DFT results

Task: estimate the SevenNet-0 (machine-learned potential) result for monoclinic FeNi2S4 [C2/m, monoclinic] (remark: doubtful: it relaxed to a cell whose proportions differ from the given one's by over 8%; without LO-TO splitting).
Answer: highest phonon wavenumber at q = 0 (without LO–TO splitting) 338 cm^-1

Q: What does PET-MAD-S 1.6 (machine-learned potential) give for tetragonal TiTaSb [I4/mmm, tetragonal] (remark: without LO-TO splitting)?
A: The highest phonon wavenumber at q = 0 (without LO–TO splitting) is 237 cm^-1.

Q: What does r²SCAN give for tetragonal Rb2InH5 [I4mm, tetragonal] (remark: without LO-TO splitting)?
A: The highest phonon wavenumber at q = 0 (without LO–TO splitting) is 1609 cm^-1.

Q: What does PBEsol give for Cd2Pb2SSe3 [P3m1] (remark: without LO-TO splitting)?
A: The highest phonon wavenumber at q = 0 (without LO–TO splitting) is 220 cm^-1.

Task: estimate the PBEsol result for CdZn3Se3Te [R3m] (remark: without LO-TO splitting).
Answer: highest phonon wavenumber at q = 0 (without LO–TO splitting) 232 cm^-1

Q: What does HSE06 give for TiZn2Ga [P4/mmm] (remark: without LO-TO splitting)?
A: The highest phonon wavenumber at q = 0 (without LO–TO splitting) is 278 cm^-1.

Q: What does r²SCAN+D3(BJ) give for chalcopyrite CuBSe2 [I-42d] (+0.5% biaxial strain in the (001) plane) (remark: without LO-TO splitting)?
A: The highest phonon wavenumber at q = 0 (without LO–TO splitting) is 586 cm^-1.

Task: estimate the r²SCAN+rVV10 result for hexagonal HfTe2 [P6_3mc, hexagonal] (ε_biax = +1% in the (0001) plane) (remark: without LO-TO splitting).
Answer: highest phonon wavenumber at q = 0 (without LO–TO splitting) 185 cm^-1